Substitutional Sn on the Hf site in HfPt2Se3Te3 (P3m1) (1 in 4) was studied in PBE+D3(BJ) (remark: doubtful: the average over energy may be far from the value at the Fermi level itself, and can even change the other way), where its density of states within about 0.4 eV of the Fermi level equals 0.288 states/eV per atom.